When monolayer WSe2 stacked on monolayer PtSe2 is calculated with HSE06 with r2SCAN's spin-orbit shift, the calculated band gap E_g of PtSe2 is 1.74 eV and the calculated band gap E_g of WSe2 is 1.72 eV. When Pbca HfO2(010) on Cmcm InPO4(011) is calculated with r2SCAN+rVV10 with HSE06 band edges, the valence band lineup (HfO2 measured from InPO4) is 0.573 eV and the conduction band lineup (HfO2 measured from InPO4) is 2.05 eV. When the rhombohedral Bi4Se3 (0001)/tetragonal SnO2 (101) interface is calculated with r2SCAN+rVV10 with HSE06 band edges (remark: this method failed a lab check: a barrier's change between two metals on one substrate), the n-type SBH is -0.0400 eV and the p-type SBH is 2.89 eV. When Pa-3 CuS2(110) on P63/mmc Ta2AlC(0001) is calculated with r2SCAN+rVV10, the work of separation per unit area is 4.49 J/m2, the shortest distance across the interface is 2.31 angstrom and the contact potential difference Φ(CuS2) − Φ(Ta2AlC) is 0.299 eV. We ran GGA-PBEsol on GaZn2CuO4 (No. 31) and found that its magnetic moment per atom is 0.00 Bohr magnetons per atom. When ZnIn2SnP4 (I-42m) is calculated with r²SCAN, the magnetic moment per atom is 0.00 Bohr magnetons per atom. We ran r2SCAN+rVV10 with HSE06 band edges on the cubic NaI (110)/tetragonal CdZnTe2 (100) [zincblende (110)] heterojunction, coincidence cell 2 and found that its valence band lineup (NaI measured from CdZnTe2) is -1.47 eV and its conduction band lineup (NaI measured from CdZnTe2) is 1.47 eV. When Dy on BP(110) is calculated with r2SCAN with HSE06 band edges (remark: this method failed a lab check: a barrier's change between two contacts on one III–V crystal; this method failed a lab check: a barrier's change between two nitrides or other such compounds on Si or Ge; 4f levels left out), the n-type SBH is 1.28 eV and the p-type SBH is 0.665 eV. When CoNb8Si3 (No. 124) (partner: Cu(111)) is calculated with r2SCAN+rVV10, the interfacial adhesion work W_adh with Cu(111) at the r²SCAN+rVV10 level is 4.16 J/m2 and the wetting ratio W_ad/2γ with Cu(111) (r²SCAN+rVV10) is 1.12. We ran r2SCAN+rVV10 on cubic BaZrO3 (110) on a monoclinic BaBiO3 (010) substrate, coincidence cell 3 and found that its work of separation per unit area is 2.32 J/m2, its shortest distance across the interface is 2.06 angstrom and its interface dipole Δ is -0.225 eV. When 1L-PtSe2/graphite is calculated with r2SCAN+rVV10, the work of separation without relaxation is 0.303 J/m2, the height of the monolayer above the substrate surface is 3.45 angstrom, the work function Φ of the contact is 4.32 eV and the sheet-induced vacuum level shift is 0.325 eV. When the hexagonal MoTe2 (0001)/hexagonal Ba4Ta2O9 (0001) heterojunction is calculated with r2SCAN+rVV10 with HSE06 band edges, the valence band lineup (MoTe2 measured from Ba4Ta2O9) is -0.138 eV and the conduction band lineup (MoTe2 measured from Ba4Ta2O9) is -4.53 eV. We ran r²SCAN on the Be8Zn2Li3B3O16(100) surface (No. 7) and found that its surface energy is 1.07 J/m2. When HfZrSi (Fmmm) is calculated with r²SCAN, the B_0 is 140 GPa. When the hexagonal InN (11-20)/tetragonal Ga2AsP (100) [zincblende (110)] heterojunction is calculated with r2SCAN+rVV10 with HSE06 band edges, the valence band lineup (InN measured from Ga2AsP) is -0.873 eV and the conduction band lineup (InN measured from Ga2AsP) is -1.95 eV. We ran r2SCAN+rVV10 with HSE06 band edges on Pm-3m CoGa(110) on Fm-3m SrO(100) (remark: this method failed a lab check: a barrier's change between two metals on one substrate) and found that its n-type SBH is 2.90 eV and its p-type SBH is 1.87 eV.